{"compound": "(011)-oriented AgNb₃O₈ surface", "space_group": "Ibam", "system": "top layer O, then O", "method": "DFT (r2SCAN)", "γ_surf [J/m2]": 0.85}
{"compound": "PtGe₂ (platinum digermanide)", "space_group": "Pnnm", "system": "(101)-oriented surface, top layer Ge, then Pt", "method": "DFT (r2SCAN)", "γ_surf [J/m2]": 0.96}
{"compound": "(0001)-oriented CoPdSb₂ surface", "space_group": "P3̄m1", "system": "top layer half a plane of Pd, then Sb", "method": "DFT (r2SCAN)", "γ_surf [J/m2]": 1.16}
{"compound": "(010)-oriented BaPdIn₂ surface", "space_group": "Cmcm", "system": "top layer Ba, then 2 In", "method": "DFT (r2SCAN)", "γ_surf [J/m2]": 0.58}
{"compound": "NpPt", "space_group": "Cmcm", "system": "(110) surface, ending in Np over Pt", "method": "DFT (r2SCAN)", "γ_surf [J/m2]": 1.34}
{"compound": "BaIrAl9", "space_group": "P63/mmc", "system": "(11-20) surface, ending in Al over 2 Al", "method": "DFT (r2SCAN)", "γ_surf [J/m2]": 1.00}
{"compound": "(110)-oriented NaCl-type scandium monoselenide surface", "system": "top layer half a plane of ScSe, then ScSe", "method": "DFT (r2SCAN)", "γ_surf [J/m2]": 0.73}
{"compound": "(011)-oriented Ba₂ScGaO₅ surface", "space_group": "Imma", "system": "top layer half a plane of Sc, then O", "method": "DFT (r2SCAN)", "γ_surf [J/m2]": 1.14}
{"compound": "(100)-oriented SrMoSiO₅ surface", "space_group": "C2/c", "system": "top layer O, then O and SrMoSiO", "method": "r²SCAN+U", "γ_surf [J/m2]": 0.90}
{"compound": "(111)-oriented cubic Laves phase ScCo₂ surface", "system": "top layer half a plane of Co, then Sc", "method": "DFT (r2SCAN)", "γ_surf [J/m2]": 2.01}
{"compound": "(100)-oriented Sr₃Au₄Si₄ surface", "space_group": "Immm", "system": "top layer Sr₃Au₄Si₄, then Sr₃Au₄Si₄", "method": "DFT (r2SCAN)", "γ_surf [J/m2]": 0.92}
{"compound": "(110)-oriented IrCuAl₂ surface", "space_group": "Cmme", "system": "top layer IrCuAl₂, then IrCuAl₂", "method": "DFT (r2SCAN)", "γ_surf [J/m2]": 1.75}
{"compound": "(221̄)-oriented AgNi(CO₃)₂ surface", "space_group": "C2/c", "system": "top layer O, then O and 2 O", "method": "r²SCAN+U", "γ_surf [J/m2]": 0.24}
{"compound": "(110)-oriented Y₃HfRh₄ surface", "space_group": "P4/mmm", "system": "top layer Y₃HfRh₄, then Y₃HfRh₄", "method": "DFT (r2SCAN)", "γ_surf [J/m2]": 1.38}
{"compound": "(010)-oriented Nb₆O surface", "space_group": "C2/m", "system": "top layer half a plane of Nb₂O, then 2 Nb", "method": "DFT (r2SCAN)", "γ_surf [J/m2]": 2.62}
{"compound": "(001)-oriented Sc₂Cr₃Si₄ surface", "space_group": "P4₁2₁2", "system": "top layer half a plane of Cr, then Sc", "method": "DFT (r2SCAN)", "γ_surf [J/m2]": 2.01}
{"compound": "(101̄0)-oriented ScAl₂F₉ surface", "space_group": "P3̄m1", "system": "top layer half a plane of F, then AlF, 2 F and ScF", "method": "DFT (r2SCAN)", "γ_surf [J/m2]": 0.86}
{"compound": "(010)-oriented Y₂CoRuO₆ surface", "space_group": "P2₁/c", "system": "top layer 2 O, then Y", "method": "r²SCAN+U", "γ_surf [J/m2]": 1.56}
{"compound": "(210)-oriented barite-type strontium sulfate surface", "system": "top layer O, then O and SrSO₂", "method": "DFT (r2SCAN)", "γ_surf [J/m2]": 0.42}
{"compound": "(110)-oriented KNa₂CuO₂ surface", "space_group": "I4mm", "system": "top layer half a plane of Na, then KCuO₂", "method": "DFT (r2SCAN)", "γ_surf [J/m2]": 0.49}
{"compound": "(101̄)-oriented YSnF₇ surface", "space_group": "P2₁/c", "system": "top layer YF₂, then 3 F", "method": "DFT (r2SCAN)", "γ_surf [J/m2]": 0.81}
{"compound": "(001)-oriented Sr₅Ag₂Zn surface", "space_group": "I4/mcm", "system": "top layer half a plane of Zn, then 2 Sr", "method": "DFT (r2SCAN)", "γ_surf [J/m2]": 0.46}
{"compound": "(010)-oriented Ca₂LaRuO₆ surface", "space_group": "Pc", "system": "top layer O, then O and CaO", "method": "DFT (r2SCAN)", "γ_surf [J/m2]": 1.15}
{"compound": "(110)-oriented Pr₃InO surface", "space_group": "Pm3̄m", "system": "top layer half a plane of Pr, then PrInO", "method": "DFT (r2SCAN)", "γ_surf [J/m2]": 1.19}